Calculated properties

Calculations on gaseous NbH3⁻ (quartet, anion of: niobium trihydride) with PBE0-D3(BJ)//ωB97X-D3(BJ) (remark: the doublet is spin-contaminated, so the true gap may differ much) yield an electronic energy of the S = 1/2 state relative to the S = 3/2 state of 0.55 eV.
Calculations on the band of the skeletal bend at OH bonded to two Sr and Ti (mixed with the skeletal bend at OH bonded to two Sr; 3 modes per cell) on hydroxylated tetragonal SrTiO3(001), SrO-ended, with 3.3 OH that bridge two Sr and 3.3 lattice OH per nm² (lateral cell size 1.2 nm²) with DFT-PBEsol (remark: not checked against measurements; the real surface's full reconstruction is left out; less sure, as it couples to atoms that were held) yield an infrared intensity per cell for polarization perpendicular to the surface of 3.5 km/mol.
With r2SCAN on r2SCAN+rVV10 geometries, we obtain for a Br atom (bonded to Sn; accepting an H bond from O; one of 4 alike) of intact adsorbed SnBr4 on hydroxyl-terminated α-Al2O3(0001) at a bridging OH coverage of 15.3 nm⁻² (coverage 0.73 × 10¹⁴ cm⁻²) (remark: a bond of the surface opens; less sure, as electrons probably drifted into a level that the hole pulls down) a Bader charge of Br with the core hole (hole charge included) of 0.12 e and a Bader electrons gained by the adsorbate upon core-hole creation (overestimates the charge transfer) of 0.18.
With DFT-PBEsol, we obtain for a pseudomorphic Pd overlayer on single-layer MoS2 (remark: the same calculation in r2SCAN+rVV10 missed its lab check on wetting) an energy cost per film atom of growing monolayer 1 from strain-free bulk metal (negative when wetting is favoured) of 1.19 eV, a layer 2 addition energy per atom, relative to the equilibrium bulk metal of 0.53 eV, a layer 3 addition energy per atom, relative to the equilibrium bulk metal of 0.25 eV, a γ(1 ML/substrate) − γ(bare substrate), with μ_metal = E_bulk of 2.23 J/m2 and an adsorption energy per atom of the first monolayer, free-atom reference (positive = exothermic) of 3.26 eV.
Calculations on an O atom (bonded to 1 In and 2 Ga; 2.81 Å from the defect) at an O vacancy holding one H (charge -1; as H on metal; the missing O was bonded to 2 In and 1 Ga; nearest metals In at 1.8 Å, In at 2.1 Å, Ga at 2.1 Å, In at 3.7 Å and Ga at 3.7 Å) in amorphous InGaO_x (In/Ga = 1/1) with DFT-r2SCAN (remark: not checked against measurements; a learned potential made the glass; metals trap two of the electrons, and in HSE06 such forms are almost never as stable as charge +1; without the cell's charged background, about 0.2 eV higher per unit of positive charge; with the core hole its sign may differ) yield an O 1s BE shift (initial state only) vs. mean O BE of the defect-free film of 0.30 eV and an initial-state O 1s core-level shift (CLS) from the same atom's binding energy in the pristine structure of 0.06 eV.
With LAK + Boltzmann transport with a constant relaxation time, we obtain for YAg2In (Fm-3m) (r2SCAN structure) (remark: the same calculation in r2SCAN missed its lab check on Hall coefficients for a constant mean free path; the mean Hall coefficient's sign depends on the scattering that is assumed) an ordinary Hall coefficient for ωcτ ≪ 1 at 295 K (RH < 0 for electrons) of -1.28 ×10⁻¹⁰ m³/C.
With B2GP-PLYP-D3(BJ)//ωB97X-D3(BJ), we obtain for the gas-phase dissociative electron attachment e⁻ + ZnMe(O2CH) → Zn(O2CH) + CH3⁻ (remark: not checked against measurements) a reaction threshold energy from thermochemistry at 0 K of 3.11 eV.
With r2SCAN + SOC + Boltzmann transport with a constant mean free path, we obtain for BaPt4Ge12 (Im-3) (crystal structure from r2SCAN) (remark: the same calculation in r2SCAN missed its lab check) an ordinary Hall coefficient for ωcτ ≪ 1 at 295 K (RH < 0 for electrons) of 4.21 ×10⁻¹⁰ m³/C.
With transition-state theory on optB88-vdW//r2SCAN+rVV10, we obtain for the reaction MoOF4 → MoOF3* + F* at a full inhibitor layer of acetylacetone (enol) (bound by Hacac → C5H7O2* + ½ H2; 3.4 per nm²) on bare TiN(100) (1.78 nm² cell, gas at 10 Pa) (remark: not checked against measurements; each molecule is taken to wait as the bound ion; with estimated vibrations) a log10(k_−1/s⁻¹) for the reverse step at 400 °C of 2.8.
Calculations on gaseous SiFCl2(CH2CH2CH3) with ωB97X-D3(BJ) yield a μ of 2.38 D.
Calculations on an isolated pair of neutral Al and Te atoms (lowest electronic state found, relative to the separate atoms) with scalar-relativistic MP2 (remark: not checked against measurements) yield an interaction energy at a separation of 1.2 Å of 50.73 eV, an interaction energy at a separation of 1.3 Å of 34.38 eV, an interaction energy at a separation of 1.4 Å of 22.94 eV, an interaction energy at a separation of 1.5 Å of 14.71 eV, an interaction energy at a separation of 1.6 Å of 8.757 eV and an interaction energy at a separation of 1.8 Å of 1.525 eV.
With DFT-HSE06, we obtain for V_{In} in bixbyite indium(III) oxide (charge 0, spin 1/2, on the In site with 6 O at a mean 2.19 Å, about C2 symmetry, nucleus: In with 6 O at 2.11 to 2.22 Å, 4.83 Å from the atom with the most spin, mean of 2 alike) an indium-115 quadrupole coupling constant eQV_zz/h of -116 MHz, a η_EFG of 0.57 and a N↑ − N↓ in the atom's Voronoi cell of 0.000 electrons.